PET-OMat-S (machine-learned potential) gives KNaMg2Bi2 (space group P4mm) a formation energy of -0.41 eV/atom.